Simulation summary

We ran DFT (LDA) on Hg2SnSiAs4 (space group I-4) (-1% biaxial strain in the (001) plane) and found that its V/N is 25.2 Å³ per atom. When SrCdO2 (space group #166) is calculated with DFT-r2SCAN, the me* is 0.29 m_0. We ran r²SCAN+D3(BJ) on BaGaSi (space group #187) and found that its V/N is 26.3 Å³ per atom. When AgAlS2 (space group R-3m) (-3.6% uniaxial strain along [1-100]) is calculated with DFT-PBEsol, the softest optical mode frequency at q = 0 (negative if unstable) is 63.08 cm-1.